Computed values

Formula, Space group, Theory, Result
orthorhombic NpO2Cl2, #62, HSE06, calculated bandgap 2.70 eV
Fe3PdPt6, P21/m, r²SCAN, ρλ along the worst axis 19.1 ×10⁻¹⁶ Ω m²; current spin polarization 54 %
triclinic K2MnSnCl6, #2, r²SCAN+U+rVV10, magnetic moment 0.00 μ_B/atom
tetragonal YFeRuSi2, #119, r²SCAN, plasma frequency 2.70 eV; Fermi velocity vF (rms) 2.98 ×10⁵ m/s; resistivity–mean free path product (ρλ) 22.5 ×10⁻¹⁶ Ω m²; lowest Drude plasma frequency 2.54 eV; largest intraband plasma frequency 2.99 eV; resistivity scaling figure of merit ρλ for the best axis 18.7 ×10⁻¹⁶ Ω m²